compound, space group, method, result, measured
FeCs2O4, "P-3m1, #164", r²SCAN+rVV10, density 4.36 g/cm³; energy above competing phases -108 meV/atom; cohesive energy 4.14 eV/atom, -
CoTbO3, "Pnma, #62", r²SCAN+U, density 8.58 g/cm³, -
BiLiO2, "P4mm, #99", r²SCAN+rVV10, density 7.34 g/cm³; energy above competing phases 83 meV/atom; cohesive energy 4.00 eV/atom, -
Ca4MnBN6, I-42m, DFT-r2SCAN, density 2.64 g/cm³; cohesive energy 4.50 eV/atom, -
VCuO3, "I4/mmm, #139", r²SCAN+U, density 1.20 g/cm³, -
Mn2SiO4, "I-42d, #122", r²SCAN+U, density 3.88 g/cm³; energy above competing phases 13 meV/atom, "Mn2SiO4 (tephroite, Pnma): density 4.043 g/cm³"
Bi2MgCaLi2, "P-4m2, #115", DFT-r2SCAN, density 4.79 g/cm³; energy above competing phases 80 meV/atom; cohesive energy 2.59 eV/atom, -
SnGa3Au2, "Pn-3m, #224", DFT-r2SCAN, density 9.67 g/cm³; energy above competing phases 42 meV/atom; cohesive energy 3.25 eV/atom; states at Fermi level 0.28 per eV per atom, -
α-VAg3O4, -, DFT-r2SCAN, density 6.20 g/cm³; energy above competing phases 39 meV/atom; cohesive energy 4.31 eV/atom, -
Au6PdGd, "Fm-3m, #225", DFT-r2SCAN, density 16.23 g/cm³; energy above competing phases 132 meV/atom; cohesive energy 3.86 eV/atom; states at Fermi level 0.48 per eV per atom, -
Ti2FeKSe4, "R-3m, #166", DFT-r2SCAN, density 4.97 g/cm³; cohesive energy 4.23 eV/atom; states at Fermi level 0.498 per eV per atom, -
TcMnBr6, "P312, #149", r²SCAN+U, density 4.25 g/cm³; energy above competing phases -18 meV/atom, -
CrKRb2F6, "Fm-3m, #225", r²SCAN+U, density 3.65 g/cm³, -
NaBe2BO3F2, "P321, #150", DFT-r2SCAN, density 2.26 g/cm³; energy above competing phases 56 meV/atom; cohesive energy 5.73 eV/atom, -
Mn2SrP2, "P-3m1, #164", DFT-r2SCAN, density 4.07 g/cm³; cohesive energy 3.98 eV/atom, -
Ti2AlCsO6, "C2/m, #12", r²SCAN+rVV10, density 4.23 g/cm³; energy above competing phases -1 meV/atom; cohesive energy 6.35 eV/atom, -